DFT results

HSE06 predicts that SnCu2Tl2Se4 (space group C2/m) (remark: doubtful: it includes the strain energy of another functional's geometry) has a ΔHf of -0.39 eV/atom.

rVV10 gives PdTeSe (space group P-3m1) a ΔHf of -0.26 eV/atom.

PBEsol gives NbFe2Ni5 (space group I4/mmm) a ΔHf of -0.05 eV/atom.

r²SCAN-L predicts that Hg5ZnSTe5 (space group P3m1) has a ΔHf of -0.17 eV/atom.

r2SCAN predicts that Y2Sr2O5 (space group P4/mmm) has a ΔHf of -3.30 eV/atom.

HSE06 gives AuNi4Mn (space group P-1) (remark: not the ground state; doubtful: it includes the strain energy of another functional's geometry) a ΔHf of -0.07 eV/atom.

LDA predicts that ZrPt5Cu2 (space group I4/mmm) has a ΔHf of -0.61 eV/atom.

HSE06 predicts that Rb3PoF (space group Pm-3m) has a ΔHf of -1.73 eV/atom.

optPBE-vdW gives Pb3AlPd2 (space group Fmm2) a ΔHf of -0.19 eV/atom.

WC gives NbLu2LiO6 (space group P2_1/c) (remark: doubtful: it includes the strain energy of another functional's geometry) a ΔHf of -3.27 eV/atom.

SevenNet-l3i5 (machine-learned potential) predicts that Na2Hg2GeSn (space group P-6m2) (remark: doubtful: it relaxed to a cell whose proportions differ from the given one's by over 8%) has a ΔHf of -0.11 eV/atom.

r2SCAN predicts that Cd4SnS2Te3 (space group I4mm) has a ΔHf of -0.43 eV/atom.